First-principles data

| crystal | case | method | remark | E_c − ε(+1/-1) [eV] |
|---|---|---|---|---|
| O-site F dopant in amorphous InGaZnO (In/Ga/Zn = 1/2/1) | mean across sites | DD-PBE0 | a learned potential made the glass; not checked against measurements; some of its traps are shallow in r2SCAN, and may ionise in a larger cell | -0.13 |